B4 Be2 Ta3 in C2/m, no. 12 was studied in DFT (r2SCAN), where its ρ × λ (worst axis) equals 14.2 ×10⁻¹⁶ Ω m².
Ga2 In1 Sn1 in Pmmn, no. 59 was studied in DFT (r2SCAN), where its ρ × λ (worst axis) equals 11.1 ×10⁻¹⁶ Ω m².
Within DFT (r2SCAN), LaPd3Ga2 in P6/mmm is found to have a ρ × λ (worst axis) of 20.1 ×10⁻¹⁶ Ω m².
Within DFT (r2SCAN), UPdGa in P-62m is found to have a ρ × λ (worst axis) of 34.4 ×10⁻¹⁶ Ω m².
Within DFT (r2SCAN), Pd4 Pt3 Ti1 in Immm, no. 71 is found to have a ρ × λ (worst axis) of 20.9 ×10⁻¹⁶ Ω m².
Within DFT (r2SCAN), As6 Ca3 Hf2 Sc1 in C2/m, no. 12 is found to have a ρ × λ (worst axis) of 69.2 ×10⁻¹⁶ Ω m².
Ca2 Ge3 Mn1 Pd4 in P-4m2, no. 115 was studied in DFT (r2SCAN), where its ρ × λ (worst axis) equals 30.3 ×10⁻¹⁶ Ω m².
Within DFT (r2SCAN), B2 Fe5 V1 Zr2 in P4/mbm, no. 127 is found to have a ρ × λ (worst axis) of 32.4 ×10⁻¹⁶ Ω m².
Within DFT (r2SCAN), Pd8 Se1 Zn2 in Immm, no. 71 is found to have a ρ × λ (worst axis) of 20.3 ×10⁻¹⁶ Ω m².
Pt9 Sb2 Zn1 in P4/mmm, no. 123 was studied in DFT (r2SCAN), where its ρ × λ (worst axis) equals 36.3 ×10⁻¹⁶ Ω m².
Al2 Cu2 Hf1 Ni2 V1 in P-4m2, no. 115 was studied in DFT (r2SCAN), where its ρ × λ (worst axis) equals 28.6 ×10⁻¹⁶ Ω m².
Within DFT (r2SCAN), Ti1 Zn8 Zr3 in P3m1, no. 156 is found to have a ρ × λ (worst axis) of 20.1 ×10⁻¹⁶ Ω m² and a transport spin polarization of -8 %.